Within r²SCAN, B substituting for Si at the coincidence interface of tetragonal WSi2(110) with Ti-terminated TiN(111) (one solute atom per 0.71 nm², matched at 4:9 surface cells, rotated by 0.2°, TiN strained by 1.2% and 0.4%) (remark: not checked against measurements; an idealized interface, with no sites tried inside the TiN; the conductor would break within itself first) is found to have a free-surface segregation energy from a substitutional site in bulk WSi2 (negative if bound) (solute on the WSi2 fracture surface) of 0.01 eV.